Calculated properties

formula	space group	system	functional	remark	result
RuPtP	-	(110)-oriented film, around 8 angstroms thick, outermost platinum swapped out for iridium	r2SCAN meta-GGA	-	density of states within about 0.2 eV of the Fermi level 0.701 states/eV per atom
(110) TaNbNi surface	Fmmm	t$_{film}$ = 6.3 Å	HSE06 hybrid DFT	-	density of states within about 0.2 eV of the Fermi level 0.811 states/eV per atom
(11-20) ordered Sr$_{0.25}$Ca$_{0.75}$Cu surface	P3m1	t$_{film}$ = 8.3 Å	r2SCAN meta-GGA	doubtful	density of states within about 0.2 eV of the Fermi level 0.601 states/eV per atom
(110) Zr$_{5}$Mo surface	P4/mmm	t$_{film}$ = 9.3 Å	HSE06 hybrid DFT	-	density of states within about 0.2 eV of the Fermi level 0.794 states/eV per atom
(010) CaMg$_{5}$Ag$_{2}$ surface	Immm	t$_{film}$ = 8.7 Å	HSE06 hybrid DFT	doubtful	density of states within about 0.2 eV of the Fermi level 0.525 states/eV per atom
(010) YC surface	C2/m	t$_{film}$ = 8.7 Å	r²SCAN+SOC	-	density of states within about 0.2 eV of the Fermi level 0.733 states/eV per atom
PdAg2	I4/mmm	(001) surface, 17.8 Å film	r2SCAN meta-GGA	-	density of states within about 0.2 eV of the Fermi level 0.338 states/eV per atom
TaCrAlC	P63mc	(10-10) surface, 7.7 Å film	DFT (PBEsol)	-	density of states within about 0.2 eV of the Fermi level 0.869 states/eV per atom; spin polarisation near the Fermi level -7.18 %; largest spin moment on one atom 1.902 μB
Ca$_{3}$Mg$_{4}$Y$_{2}$	-	(0001)-oriented film, about 10 Å thick, orientation given in the ordered crystal's axes, with barium in place of the outermost calcium	PBEsol+SOC	-	density of states within about 0.2 eV of the Fermi level 1.214 states/eV per atom
(110) TiTaIr$_{2}$ surface	P4/mmm	t$_{film}$ = 10.2 Å	HISS	-	density of states within about 0.2 eV of the Fermi level 0.494 states/eV per atom
Ta$_{3}$Mo	C2/m	-	HSE06 hybrid DFT	-	density of states within about 0.2 eV of the Fermi level 0.797 states/eV per atom
FeB-type TiSi	Pnma	(110) surface, 7.9 Å film	r2SCAN meta-GGA	-	density of states within about 0.2 eV of the Fermi level 0.592 states/eV per atom
(110) NbNi surface	P4/mmm	t$_{film}$ = 5.7 Å	HISS+SOC	-	density of states within about 0.2 eV of the Fermi level 0.783 states/eV per atom
Ti3MoGa2	Cmmm	(100) surface, 8.5 Å film	TM	-	density of states within about 0.2 eV of the Fermi level 1.013 states/eV per atom
Ti$_{3}$Co$_{2}$Cu	-	(110)-oriented film, ≈8-Å-thick layer	DFT-LDA	-	density of states within about 0.2 eV of the Fermi level 1.112 states/eV per atom; largest spin moment on one atom 0.009 μB
(110) YHf$_{4}$Ru$_{5}$ surface	P4/mmm	t$_{film}$ = 9.1 Å	HISS	-	density of states within about 0.2 eV of the Fermi level 0.473 states/eV per atom
(001) SrLaSi$_{3}$ surface	Cmcm	t$_{film}$ = 14.1 Å	optB88-vdW	-	density of states within about 0.2 eV of the Fermi level 0.549 states/eV per atom
(10-10) ScZr$_{8}$ surface	P6/mmm	t$_{film}$ = 14.9 Å	HSE12	-	density of states within about 0.2 eV of the Fermi level 0.765 states/eV per atom
RhCu$_{4}$Al$_{5}$	P4/m	-	DFT (PBEsol)	-	density of states within about 0.2 eV of the Fermi level 0.241 states/eV per atom
Ta2Nb5	-	(0001) film, about 13 Å thick ({111} on the underlying cubic axes)	HISS	-	density of states within about 0.2 eV of the Fermi level 0.994 states/eV per atom
Ta3W2Mo3	Immm	(010) surface, 9.0 Å film	DFT-LDA	doubtful	density of states within about 0.2 eV of the Fermi level 0.627 states/eV per atom
(100) Ir$_{3}$RhAl$_{4}$ surface	I4/mmm	t$_{film}$ = 6.3 Å	DFT (PBEsol)	-	density of states within about 0.2 eV of the Fermi level 0.513 states/eV per atom
CaPtAl	P4/nmm	-	AM05	-	density of states within about 0.2 eV of the Fermi level 0.516 states/eV per atom
(11-20) Ti$_{4}$InGeN$_{2}$ surface	P-6m2	t$_{film}$ = 7.6 Å	r²SCAN+SOC	-	density of states within about 0.2 eV of the Fermi level 0.530 states/eV per atom